Calculated properties

| compound | system | theory | remark | summed IAO partial charge of the outer waters [e] |
|---|---|---|---|---|
| [Sc(C₆H₄O₂)₂(H₂O)₂]⁻ in aqueous solution | octahedral, singlet, ligand bound by 4 phenolic O; ligand, in any protonation state: catecholate | ωB97M-V/SMD//B3LYP-D4 with 12 explicit outer waters | - | -0.19 |
| aqueous-phase [Y(C₆H₅O₂)(H₂O)₆]2+ | dodecahedral, singlet, ligand bound by 1 phenolic O and 1 phenolic OH, protonated at coordinated phenolic O; ligand, in any protonation state: catecholate | ωB97M-V/SMD//B3LYP-D4 with 12 explicit outer waters | - | 0.54 |
| aqueous [La(NH2OH)(OH)(H2O)6]²⁺ | square antiprismatic, singlet, ligand bound by 1 amine N, protonated at O on N; ligand, in any protonation state: hydroxylamine | ωB97M-V/SMD//B3LYP-D4 with 12 explicit outer waters | - | 0.28 |
| aqueous-phase [ZnBr₂(H₂O)₂] | tetrahedral, singlet | ωB97M-V/SMD//B3LYP-D4 with 12 explicit outer waters | a structure keeps a stray imaginary mode | 0.21 |